crystal, space group, case, theory, remark, energy of substitution [eV]
trigonal Zr2S, "P-3m1, #164", "Cl_S, on 1 of 9 sublattice sites", r²SCAN+SOC, doubtful: it includes the strain energy of another functional's geometry, 1.88